Calculated properties

Re3MnC in P3m1 by r²SCAN => highest magnetic moment on any atom 3.55 μ_B, magnetisation μ0M 0.00 T, unsigned degree of spin polarisation at EF 0.0 %, energy advantage of parallel spin alignment over the best alternative arrangement -65.2 meV per magnetic atom
Tb2ReOs3 in P63/mmc by PBE => modulus of elasticity in shear 43.1 GPa, Young's modulus 121 GPa
cotunnite-type CaCl2 in Pnma by DD-r²SCANH => DD-r²SCANH Eg(min. direct) − Eg(fundamental) 0.03 eV
CuBr-IV by r²SCAN+rVV10 => calculated density 5.58 g/cc, E_coh per atom 3.11 eV atom⁻¹; vs experiment: CuBr (F-43m): cohesive energy = 2.9 eV per atom; CuBr (sphalerite, F-43m): density = 5.06 g/cm³